crystal, space group, case, theory, result
TaGeSi, P4/mmm, -, optB88-vdW, density of states within about 0.2 eV of the Fermi energy 0.274 states/eV per atom
Rb4HCl2Br, P2/m, using the Cs4HCl2Br cell parameters, HSE06, "calculated direct gap Eg,dir 4.134 eV"